First-principles data

formula, space group, case, theory, remark, result
amorphous oxide of Ga and Zn in the atomic ratio 5:1, -, "O atom (bonded to 3 Ga at 1.85 to 1.99 Å) (the lower in coupling of 2 such), undefected host, quenched structure no. 1", DFT-r2SCAN, such values missed their lab check; a learned potential made the glass, oxygen-17 quadrupolar coupling C_Q 5.59 MHz; quadrupolar asymmetry parameter η_Q 0.31
the reaction BH2F* → BHF* + H* on Rh(211), -, -, RPBE//rev-vdW-DF2, further bonds break past the saddle; the top lies below the separated reactants or products, reaction barrier measured from the adsorbed reactant 0.03 eV; TS energy vs. gas-phase reactant -1.52 eV
gas-phase dissociation AlCl(NEt2)⁺ → AlCl + NEt2⁺ (rearranged), -, -, ωB97M-V//ωB97X-D3(BJ), not checked against measurements, ΔE of dissociation at 0 K 0.44 eV
gaseous HF, -, name: hydrogen fluoride, ωB97M-V//ωB97X-D3(BJ), -, change in cation energy upon geometry optimization from the neutral structure -0.17 eV
free pair of neutral aluminum and tungsten atoms, -, "energies in the center-of-mass system, collision at zero impact parameter, lowest state found", scalar-relativistic LDA, "not checked against measurements; lacks spin-orbit coupling, which matters here", closest-approach distance at 1 eV 1.847 Å; closest-approach distance at 3 eV 1.740 Å; closest-approach distance at 10 eV 1.531 Å; closest-approach distance at 30 eV 1.291 Å; closest-approach distance at 100 eV 1.024 Å
"Hf₀.₅Zr₀.₅O₂:Gd (Pca2₁, 6.25% cation-site substitution, 1.56% of O sites vacant for charge balance)", -, "(111) thin film under 0% biaxial strain, one quasirandom Hf₁₅Zr₁₅Gd₂O₆₃ supercell", r²SCAN+rVV10, -, calculated density 8.202 g/cc; effective polar-mode frequency 301 cm-1
amorphous InGaZnO4, -, "O atom (bonded to 1 Ga and 3 Zn at 1.89 to 2.00 Å), defect-free, quenched sample 6", DFT-r2SCAN, "such values missed their lab check; a learned potential made the glass; the sign means little, as η is near 1", oxygen-17 quadrupolar coupling C_Q 1.91 MHz; quadrupolar asymmetry parameter η_Q 0.95
N₂ adsorbed on the Al-terminated Al₃Ti(110) surface, -, -, detailed balance with unit sticking on optB88-vdW//rev-vdW-DF2, the same calculation in rev-vdW-DF2 missed its lab check on binding energies, base-10 logarithm of the desorption rate constant in s⁻¹ at 200 °C 8.6; base-10 logarithm of the desorption rate constant in s⁻¹ at 300 °C 10.0; base-10 logarithm of the desorption rate constant in s⁻¹ at 400 °C 10.9
gaseous NCO, -, name: the neutral radical of the isocyanato ligand, ωB97X-D3(BJ), -, zero-point vibrational energy (ZPVE) 0.278 eV
polar orthorhombic (Pca21) ZrO2 with Sr on 6.25% of the cation sites and compensating vacancies on 3.12% of the O sites, -, "(001) film at -2% biaxial strain, one quasi-random Zr30Sr2O62 cell, single domain, axis 1 the long one and 3 along the polarization as counted from fluorite", DFT-PBEsol, not checked against measurements, elastic constant C11 373 GPa; elastic constant C22 320 GPa; elastic constant C33 356 GPa; elastic constant C23 126 GPa; elastic constant C13 130 GPa; elastic constant C12 171 GPa
EtSH adsorbed on amorphous SiO2 with 4.1 F per nm², -, "coverage 0.69 per nm², intact", HSE06-D3//r²SCAN+rVV10, "not checked against measurements; one small patch, and a learned potential made the glass; the surface is metastable, as it has a lower form", binding energy to the surface (negative if bound) -0.53 eV
"(In, Ta) co-doped anatase TiO₂ (1 In_Ti + 1 Ta_Ti in 8 f.u.)", -, "most stable of the configurations tested, unstressed P4̄2m structure, axes as in ideal anatase with a ≤ b, single-domain constant-strain values at 0 K", r²SCAN+rVV10 with PBEsol's Born charges and ε∞, this method missed its lab check; a very soft mode makes the permittivity uncertain along one axis; functionals disagree over twofold along one direction; functionals disagree on whether it's polar; its symmetry isn't settled, Tr(ε_static)/3 144; static dielectric constant ε_0 in the a direction 206; static relative permittivity along the b axis 206; total (ionic + electronic) dielectric constant in the c direction 20.6
YAl₃N₄, "Cm, no. 8", "B at an interstitial site (Bᵢ), ordered phase of the alloy, optimal growth conditions for incorporation, B chemical potential -0.43 eV relative to its elemental reference", r²SCAN with HSE06 band edges, a lower state may be missing; the host itself is unstable; the chemical potentials are unsure; the defect may not keep this charge in a larger cell; not checked against measurements, formation energy in the -3 charge state with the Fermi level at the valence band maximum 13.82 eV
4H-SiC (P63mc) with Al on 0.781% of the Si sites (3.8×10²⁰ cm⁻³), -, "periodic array of neutral dopants, site beside 4 C (hexagonal), at the undoped r2SCAN lattice, site symmetry 3m, no spin-orbit coupling", DFT-r2SCAN, "not checked against measurements; another form is close in energy, and other methods may prefer it", "relative band velocity at E_F (doped/undoped, with the dopant-array band-folding correction) 0.96; spectral weight of the unfolded band at the Fermi surface 70 %; aluminum admixture in the band at the Fermi energy 1.9 %; projected weight of the undoped band on the atom to be replaced, at the Fermi surface 0.2 %"
gas-phase dissociative electron attachment e⁻ + C6H5Cl → C6H4Cl (SMILES Clc1[c]cccc1) + H⁻, -, parent molecule: chlorobenzene, ωB97M-V//ωB97X-D3(BJ), not checked against measurements, thermodynamic threshold energy at 0 K 4.15 eV
solid W(C6H9N2O)2O2 (C6H9N2O has SMILES CC(C)([O-])n1cccn1), -, "molecular crystal, space group Cc, 2 formula units per primitive cell, hypothetical packing copied from the Mo analogue", r²SCAN+rVV10//rev-vdW-DF2, the same calculation in rev-vdW-DF2 missed its lab check on differences between like compounds, "electronic sublimation energy (no vibrational corrections) 173.5 kJ mol⁻¹; sublimation enthalpy at 298 K, estimated as the static lattice energy magnitude minus 2RT 168.5 kJ mol⁻¹"
gaseous SiF2Br⁻, -, "singlet, anion of: bromodifluorosilyl radical", ωB97X-D3(BJ), -, "harmonic frequency ω_1 (of 6 modes, lowest first) 171 cm-1; harmonic frequency ω_2 (of 6 modes, lowest first) 176 cm-1; harmonic frequency ω_3 (of 6 modes, lowest first) 312 cm-1; harmonic frequency ω_4 (of 6 modes, lowest first) 359 cm-1; harmonic frequency ω_5 (of 6 modes, lowest first) 731 cm-1; harmonic frequency ω_6 (of 6 modes, lowest first) 742 cm-1"
"fluorinated monoclinic ZrO2(-111), with 18.0 F per nm²", -, "etch step HCl(g) → Cl (on 1 Zr) + H (on 1 O) (HCl splitting its H-Cl bond, starting over Zr and O), A_cell = 1.33 nm²", r²SCAN+rVV10, "the surface is metastable, as it has a lower form", zero-point vibrational energy (ZPVE) correction to the pre-reaction adsorption energy 0.05 eV; ZPE correction to the reaction energy (separated reactants → product) 0.14 eV
transition state of the gas-phase oxidative addition MoCp(CO)(NO) + H2 → MoH2Cp(CO)(NO), -, "quintet path, step 2 of 2", ωB97X-D3(BJ), -, imaginary frequency magnitude 593 cm-1; Hirshfeld charge of the first reactant fragment 0.10 e; spin density summed over the first reactant's atoms 3.92
Mg at the Σ17 (530)/[001] STGB of body-centered cubic Mo, -, one impurity atom per 0.87 nm², RPBE, the same calculation in r2SCAN missed its lab check, segregation energy at the preferred site with respect to the substitutional position in bulk Mo (negative = exothermic) -0.32 eV
the aqueous equilibrium [CdF3(H2O)2]⁻ + F⁻ ⇌ [CdF4]²⁻ + 2 H2O, -, -, PBE0-D3(BJ)/SMD//B3LYP-D4 with no outer waters, the same calculation in ωB97M-V/SMD missed its lab check; the method's mean absolute error on like measurements is 8.8 log units, lg K for complex formation at 25 °C 8.4
h-BN, -, "H at an interstitial site (Hᵢ), C3v-symmetric defect of charge -1, computed at the measured unit-cell dimensions", DFT-r2SCAN, -, length of the defect's H-B bond 1.206 Å; net spin magnetic moment 0 Bohr magnetons
water attack on cluster-modeled GaAs (Ga(OH)₂(H₂O)-AsH₂) with Ga-As bond rupture in aqueous solution, -, "microsolvated by 2 additional waters, hydrolysis in pure water", LC-ωPBE-D3(BJ)/SMD//B3LYP-D4, "this method missed its lab check; in ωB97M-V/SMD it lies below a neighboring minimum, so is no barrier from that side; includes the metal's uptake of water; the metal may hold too few waters", G(TS2) − G(separated reactants) for the Ga–As bond-breaking step at 25 °C 24.2 kJ mol⁻¹
interstitial P at the Σ3 (111)[1-10] symmetric tilt grain boundary in bcc W, -, "one P atom per 0.17 nm² of boundary, pulled along its normal at 0 K with the lateral lattice held, 30-site bicrystal 4.5 Å across at its narrowest with boundaries 14 Å apart, strain counted from the clean bicrystal's length, tension positive", RPBE, -, axial stress at an applied strain of 0% -14.9 GPa; axial stress at an applied strain of 3% -1.6 GPa; axial stress at an applied strain of 6% 8.2 GPa; axial stress at an applied strain of 9% 15.9 GPa; axial stress at an applied strain of 12% 21.9 GPa; axial stress at an applied strain of 15% 23.3 GPa